DFT results

- diamond cubic Si (Fd-3m), interstitial Hf, net spin 3 μB at charge +1 and 2 μB at charge 0: HISS (remark: the spin is unsure; such values missed their lab check) full width at half maximum of the emission band at 0 K for electron capture at charge +1 0.09 eV, PL FWHM (0 K, hole capture, initial charge 0) 0.11 eV
- (2×2)-O_fcc/Ir(111) at θ_O = 0.25, Ga atom (in C2H5Ga; bonded to C, and to O and 2 Ir of the surface) of reacted GaEt3 (split into C2H5Ga (on Ir and O), C2H5 (on O) and C2H5 (on Ir)), coverage 0.98 per nm²: r2SCAN ΔSCF on r2SCAN+rVV10 geometries (remark: its lab check passed, but had no case like this; its calibration, in a metal, may not carry over; other products may be lower) Ga 2p3/2 BE (vs. E_F, one-point calibration to experiment) 1116.08 eV
- bare Rh(111), etch step SF6(g) → 3 F (each on 1 Rh) + SF3 (near the surface, with no covalent bond to it), where the SF3 is held as a cation (SF6 breaking its S-F bond), 0.99 nm² cell: r2SCAN+rVV10 (remark: r2SCAN+rVV10's magnetism here may be an artefact) zero-point vibrational energy correction to the barrier from the adsorbed state -0.16 eV, zero-point energy correction to the transition-state energy, relative to the separated reactants -0.16 eV, zero-point vibrational energy correction to the adsorption energy before reaction 0 eV, zero-point energy correction to the reaction energy, from separated reactants to product -0.16 eV
- Ag self-adatom on Ag(111): DFT-PBEsol (remark: the same calculation in r2SCAN+rVV10 missed its lab check on metal adatoms) adsorption energy referenced to the isolated gas-phase atom (negative if bound) -2.339 eV
- titanium (Ti) (P63/mmc), N at a vacancy trap site, N next to 6 Ti: DFT (r2SCAN) (remark: not checked against measurements; a site further from the vacancy may bind it more) E_b of interstitial N to the vacancy (no ZPE, E_b > 0 for attraction) -0.13 eV, ZPE-corrected binding energy of interstitial nitrogen to the vacancy (positive for attraction) -0.13 eV
- amorphous In-Ga-Zn-O (In:Ga:Zn = 1:3:2), O atom (bonded to 2 In and 1 Ga; 2.78 Å from the defect) at an O vacancy holding one H (charge +1; as H on metal; the missing O was bonded to 1 In, 1 Ga and 1 Zn; nearest metals Zn at 1.7 Å, Ga at 2.0 Å, In at 2.6 Å, Ga at 3.1 Å and Ga at 3.2 Å): DFT (r2SCAN) (remark: such values missed their lab check; a learned potential made the glass) ¹⁷O quadrupolar coupling constant C_Q 5.58 MHz, η (EFG) 0.84
- zinc-blende gallium(III) phosphide (F-43m), interstitial Al (Al_i), in the lowest form on its migration path: DFT-PBEsol (remark: not checked against measurements) diagonal component of the isotropic elastic dipole tensor, P_11 = P_22 = P_33 (charge state +3, E_F at VBM, positive for lattice expansion) 12.2 eV
- Ta(110) (clean surface), C atom (in CH3O; bonded to 3 H and O) of reacted MeOH (split into CH3O (on Ta) and H (on Ta)), coverage 0.81 per nm²: r2SCAN ΔSCF on r2SCAN+rVV10 geometries (remark: other products may be lower) C 1s BE (vs. E_F, one-point calibration to experiment) 286.31 eV
- the reaction 4 CoAl(s) + [Al(N(CH3)2)3]2(g) → 6 AlN(s) + 4 Co(s) + 3 C(s) + 9 CH4(g): RPBE//rev-vdW-DF2 (remark: this method missed its lab check, putting depositions too far uphill) ΔE_elec of reaction -13.42 eV, Gibbs free energy change at 200 °C for gaseous reactants and products each at 1 bar -18.93 eV, Gibbs free energy change at 300 °C for gaseous reactants and products each at 1 bar -19.90 eV, Gibbs free energy change at 400 °C for gaseous reactants and products each at 1 bar -20.85 eV
- ceria (cerium(IV) oxide), interstitial Si (Si_i), in the growth that favours it most, with chemical potentials relative to the elements of -2.89 eV for Si: r2SCAN with HSE06 band edges + a polaron self-interaction correction (remark: a lower state may be missing; not checked against measurements) formation energy in the +3 charge state with the Fermi level at the valence band maximum -4.07 eV
- 4H-SiC (P63mc), vacancy of Si, 4H polytype, charge -2, spin 1, on the quasi-cubic site of Si, about Cs symmetry, nucleus: C with 4 Si at 1.88 to 1.89 Å, 3.13 Å from the atom with the most spin: r2SCAN on HSE06 geometries (remark: not fully relaxed; in a test radical the isotropic part was over 25% off the all-electron value) ¹³C isotropic hyperfine parameter a_iso -7.71 MHz, b(¹³C) (where A∥ = a + 2b) -1.04 MHz
- the aqueous oxidation of the Si-Si bond of SiH2(OH)-Si(OH)3 (a cluster model of silicon) by HO2⁻, 3 further explicit waters, etchant at 1 mol/L, multistep oxidation: ωB97M-V/SMD//B3LYP-D4 (remark: this method missed its lab check) reactant complex (RC) electronic energy relative to infinitely separated reactants -89.0 kJ/mol, E_el(TS1) − E_el(separated reactants) for Si–O bond formation with H transfer -55.2 kJ/mol, E_el(adduct intermediate) − E_el(separated reactants) -92.8 kJ/mol, electronic energy of the second transition state relative to the separated reactants (Si-O forms, Si-Si breaks, O-O breaks and H transfer) -53.2 kJ/mol, electronic energy change from the isolated reactants to the product complex -676.5 kJ/mol
- W(110) with 3.5 F/nm² on the terrace, etch step *WOF + *F → WOF2(g) (the W is an adatom, and takes F from the terrace), 1.13 nm² cell: r2SCAN+rVV10 (remark: not checked against measurements) E_a 0.73 eV, barrier for the reverse step, starting from the adsorbed products 0.18 eV
- Si2ON2 (Cmc21), Bi on Si's site: G0W0 from r2SCAN + r2SCAN relaxation energies (remark: spin-orbit coupling matters here, and is left out; an unsure finite-size correction; the host's gap may be too narrow; not converged with the cell's size; not checked against measurements) transition level (-1/-4) above E_v 6.33 eV
- glassy Ga2O3, O atom (bonded to 3 Ga; 2.71 Å from the defect) at interstitial H (charge -1; as H on metal; nearest metals Ga at 1.5 Å, Ga at 2.3 Å, Ga at 3.0 Å, Ga at 3.4 Å and Ga at 3.5 Å): HSE06 on r2SCAN geometries (remark: such values missed their lab check; a learned potential made the glass; usually not the lowest form at this charge; includes a lasting rearrangement of the glass; the sign means little, as η is near 1) ¹⁷O quadrupolar coupling constant C_Q -4.77 MHz
- a 3-atom Mo cluster on monolayer MoSe2, lowest flat-lying form: r2SCAN+rVV10 (remark: the flat form isn't level) minimum Mo–Mo distance within the cluster 2.07 Å, shortest interatomic distance to Se in the surface 2.44 Å, Q_Bader of the cluster 1.04 e, net spin magnetisation of the cluster by Hirshfeld partitioning 1.2 μB, cluster–substrate binding energy excluding the relaxation of the detached cluster (positive = bound) 3.00 eV